DFT results

| Compound | Symmetry | System | Method | V/N [Å^3/atom] |
|---|---|---|---|---|
| CsKAl2F8 | P-4m2 | 2 + 2 superlattice | DFT-r2SCAN | 17.2 |